Computed values

At the PBE+D3(BJ) level, a freestanding sheet of ordered PtSe$_{0.5}$Te$_{0.5}$ shows an a of 3.829 Å, a mean distance to the closest neighbouring atom of 2.526 Å and a thickness between the outermost atoms of 4.002 Å. At the PBEsol level, ordered Ge$_{0.5}$Si$_{0.5}$O$_{2}$ (P2$_{1}$) shows an a of 4.975 Å, a unit cell dimension b of 5.014 Å, a c lattice constant of 7.020 Å, a density of 3.123 g/cm3, an angle β between the conventional lattice vectors a and c of 90.22 degrees and an average bond length from Si to its 4 closest atoms of 1.635 Å. According to PBEsol, HfTaNbC$_{3}$ (P3m1) has an a of 3.181 Å, a c lattice constant of 7.778 Å, a density of 11.90 g/cm3, a mean distance to the closest neighbouring atom of 2.235 Å and an average bond length from Hf to its 6 closest atoms of 2.279 Å. At the PBE+D3(BJ) level, a freestanding sheet of GeSSe (bilayer, one layer rotated by 180°, S directly above Ge) shows an a of 3.504 Å, a mean distance to the closest neighbouring atom of 2.480 Å, a thickness between the outermost atoms of 8.746 Å and a centre-to-centre interlayer spacing of 5.829 Å. At the PBE+D3(BJ) level, a freestanding sheet of SbNbC$_{2}$ (bilayer, one layer rotated by 180°, Sb directly above Nb) shows an a of 3.418 Å, a mean distance to the closest neighbouring atom of 2.102 Å, a thickness between the outermost atoms of 9.735 Å and a centre-to-centre interlayer spacing of 6.104 Å. According to rev-vdW-DF2, a freestanding sheet of GeSb$_{2}$STe$_{3}$ (180°-twisted bilayer, Te-on-Te stacking) has an a of 4.152 Å, a mean distance to the closest neighbouring atom of 2.909 Å, a thickness between the outermost atoms of 25.17 Å and a centre-to-centre interlayer spacing of 14.53 Å. According to rev-vdW-DF2, a freestanding sheet of SnBiSbTe$_{4}$ (bilayer, one layer rotated by 180°, Te directly above Sb) has an a of 4.379 Å, a mean distance to the closest neighbouring atom of 3.096 Å, a thickness between the outermost atoms of 25.39 Å and a centre-to-centre interlayer spacing of 14.16 Å. According to PBE+D3(BJ), a freestanding sheet of ordered In$_{0.5}$Ga$_{0.5}$O (180°-twisted bilayer with O in the hollow position) has an a of 3.254 Å, a mean distance to the closest neighbouring atom of 2.038 Å, a thickness between the outermost atoms of 11.06 Å and a centre-to-centre interlayer spacing of 6.832 Å.